Q: What does DFT-r2SCAN give for hexagonal Zr5MnSb3 (P-62m)?
A: The number of electrons in occupied 4d states per Zr atom is 3.3, the EF-referenced center of mass of the occupied Zr 4d partial DOS is -1.97 eV, the number of electrons in occupied 3d states per Mn atom is 5.6, the EF-referenced center of mass of the occupied Mn 3d partial DOS is -2.82 eV, the number of electrons in occupied 5s states per Sb atom is 1.5 and the EF-referenced center of mass of the occupied Sb 5s partial DOS is -10.31 eV.

Q: What does DFT-r2SCAN give for Ir2NiGa (Fm-3m)?
A: The formation energy per atom is -0.21 eV per atom.

Task: estimate the DFT-r2SCAN result for orthorhombic Sc3P2S (Immm).
Answer: real part ε1 of the complex permittivity for 633 nm light 7.4 and absorptive part ε2 of the complex permittivity for 633 nm light 6.8

Task: estimate the r2SCAN+rVV10 result for monoclinic Tl3PrPm2Te6 (C2/m) (remark: 4f levels left out).
Answer: energy above the convex hull 0.0 meV per atom, density ρ 7.01 g/cm^3 and formation enthalpy with spin-orbit coupling -1.216 eV per atom

Q: What does r2SCAN+rVV10 give for triclinic C15H10Br2ClHgN3O (P-1)?
A: The mean Hg Bader volume is 24.8 Å^3, the mean C Bader volume is 9.5 Å^3, the mean O Bader volume is 17.3 Å^3, the mean N Bader volume is 14.2 Å^3, the mean H Bader volume is 5.9 Å^3 and the mean Br Bader volume is 37.5 Å^3.

Q: What does DFT-r2SCAN give for fergusonite lanthanum orthoniobate?
A: The effective mass of holes at 3° to the ab-plane normal is 1.4 m0, the mh* (3° from a) is 2.5 m0 and the hole effective mass along [010] is 3.6 m0.

Q: What does r2SCAN+U give for tetragonal Mg14CoMnO16 (P4/mmm)?
A: The band-gap shift per unit pressure is -21.5 meV/GPa, the computed derivative of the band gap with respect to ln V is 3.60 eV, the fractional change in magnetic moment per fractional change in volume is 0.04 and the K is 168 GPa.

Task: estimate the r2SCAN+U result for monoclinic Ag2FeNpO6 (C2/m).
Answer: number of electrons in occupied 4d states per Ag atom 9.8, centre of gravity of the occupied Ag 4d states with respect to the top of the valence band -1.59 eV, number of electrons in occupied 3d states per Fe atom 5.6, centre of gravity of the occupied Fe 3d states with respect to the top of the valence band -6.15 eV, number of electrons in occupied 6d states per Np atom 1.8 and centre of gravity of the occupied Np 6d states with respect to the top of the valence band -4.26 eV

Task: estimate the DFT-r2SCAN result for YBCO-247 (Ba4Y2Cu7O15).
Answer: C44 25.5 GPa, C55 89.1 GPa and C66 52.9 GPa

Q: What does r2SCAN + spin-orbit coupling give for monoclinic Rb2Zn3O4 (C2/c)?
A: The r2SCAN gap with SOC is 2.03 eV.

Q: What does r2SCAN+rVV10 give for monoclinic SrCaSn2Br8 (P2/m)?
A: The number of electrons in occupied 5s states per Sn atom is 2.0, the centre of gravity of the occupied Sn 5s states with respect to the top of the valence band is -4.93 eV, the number of electrons in occupied 5p states per Sn atom is 1.4, the number of electrons in occupied 4p states per Br atom is 5.6 and the centre of gravity of the occupied Br 4p states with respect to the top of the valence band is -2.25 eV.

Q: What does DFT-r2SCAN give for Cu3Si (Pmmn)?
A: The C11 is 284 GPa, the C12 is 118 GPa, the C13 is 121 GPa, the C22 is 242 GPa, the C23 is 119 GPa and the C33 is 237 GPa.

Q: What does DFT-r2SCAN give for orthorhombic Y2AlSe (Cmcm)?
A: The formation energy per atom is -1.30 eV per atom.

Task: estimate the r2SCAN+U+rVV10 result for tetragonal Rb2NiI5 (I4mm).
Answer: Ni atomic magnetic moment μ(Ni) 1.30 μ_B

Task: estimate the DFT-r2SCAN result for Hf2Pt2In (P4/mbm).
Answer: number of electrons in occupied 5p states per In atom 2.4 and EF-referenced center of mass of the occupied In 5p partial DOS -3.28 eV

Task: estimate the DFT-r2SCAN result for orthorhombic Ca3Ni3Ge (Cmcm).
Answer: nearest-neighbour spacing d(Ni–Ni) 2.40 Å, minimum nickel–germanium bond distance d_min 2.41 Å and minimum calcium–nickel bond distance d_min 2.78 Å

Task: estimate the DFT-r2SCAN result for tetragonal BaRh2GaGe (I4mm).
Answer: reflectivity at 450 nm 47 %, reflectivity at 550 nm 45 %, reflectivity at 633 nm 48 % and reflectivity at 650 nm 49 %

Task: estimate the DFT-r2SCAN result for HfPdAg (P4/nmm).
Answer: mean Hf Bader volume 13.6 Å^3, mean Pd Bader volume 19.6 Å^3 and mean Ag Bader volume 19.7 Å^3

Q: What does DFT-r2SCAN give for cubic ZrMoMn4 (F-43m)?
A: The nearest-neighbour spacing d(Mn–Mn) is 2.52 Å, the minimum molybdenum–manganese bond distance d_min is 2.96 Å and the minimum zirconium–manganese bond distance d_min is 2.96 Å.

Q: What does DFT-r2SCAN give for orthorhombic Ce2CuSbS5 (Ima2)?
A: The zz component of the Cu electric-field-gradient tensor in its principal axis system is -4.29 ×10²¹ V/m², the Cu-site field-gradient asymmetry parameter is 0.06, the absolute value of eQV_zz/h at the copper nucleus is 22.8 MHz, the highest pure quadrupole resonance frequency of copper is 11.4 MHz, the zz component of the Sb electric-field-gradient tensor in its principal axis system is -23.1 ×10²¹ V/m² and the Sb-site field-gradient asymmetry parameter is 0.20.

Task: estimate the DFT-r2SCAN result for orthorhombic NiPtP (Pmn21).
Answer: formation energy per atom -0.45 eV per atom

Task: estimate the DFT-r2SCAN result for orthorhombic Ca2Au3In (Imm2).
Answer: DOS at EF with SOC 0.53 per eV per atom

Q: What does DFT-r2SCAN give for orthorhombic YFeAl (Imma)?
A: The shear modulus is 54.5 GPa, the Young modulus is 134 GPa, the Poisson ratio is 0.23, the density ρ is 5.09 g/cm^3, the K is 81.6 GPa and the universal anisotropy is 0.20.

Task: estimate the DFT-r2SCAN result for MoRh4Zn3 (P4/mmm) (remark: metallic, and in good metals electrons carry most of the heat).
Answer: Pugh's ductility index (B/G) 3.03, speed of sound (longitudinal) 5.41 km/s, sound velocity vT (shear mode) 2.59 km/s, mean sound velocity vm 2.91 km/s, TD 362 K and κph,min 1.0 W/(m K)

Task: estimate the DFT-r2SCAN result for LaMn2Si2 (I4/mmm).
Answer: zz component of the La electric-field-gradient tensor in its principal axis system 0.82 ×10²¹ V/m², La-site field-gradient asymmetry parameter 0.00, absolute value of eQV_zz/h at the lanthanum nucleus 4.11 MHz, highest pure quadrupole resonance frequency of lanthanum 0.881 MHz, zz component of the Mn electric-field-gradient tensor in its principal axis system -0.33 ×10²¹ V/m² and Mn-site field-gradient asymmetry parameter 0.00

Task: estimate the DFT-r2SCAN result for MnRuIrSi (F-43m).
Answer: largest sphere-integrated spin magnetic moment 3.62 μ_B

Q: What does DFT-r2SCAN give for tetragonal TaRh5In4 (P4/mmm)?
A: The real part ε1 of the complex permittivity for 633 nm light is 2.1 and the absorptive part ε2 of the complex permittivity for 633 nm light is 16.

Task: estimate the DFT-r2SCAN result for orthorhombic NiRh3 (Pmmm).
Answer: number of electrons in occupied 3d states per Ni atom 8.7, EF-referenced center of mass of the occupied Ni 3d partial DOS -2.16 eV, number of electrons in occupied 4d states per Rh atom 8.2 and EF-referenced center of mass of the occupied Rh 4d partial DOS -3.12 eV

Q: What does r2SCAN+rVV10 give for orthorhombic BaSrOTe (Cmcm)?
A: The splitting of the top two valence bands is 0.38 eV.

Q: What does DFT-r2SCAN give for orthorhombic BaNd2Ti3O10 (Cmcm)?
A: The mean Ba Bader volume is 25.0 Å^3, the mean Nd Bader volume is 15.7 Å^3, the mean Ti Bader volume is 6.9 Å^3 and the mean O Bader volume is 13.3 Å^3.

Q: What does DFT-r2SCAN give for hexagonal W2Co3P (P63/mmc)?
A: The minimum cobalt–phosphorus bond distance d_min is 2.27 Å and the minimum tungsten–cobalt bond distance d_min is 2.65 Å.

Q: What does DFT-r2SCAN give for tetragonal Ni2AuIn2 (P4/mbm)?
A: The formation energy per atom is -0.13 eV per atom.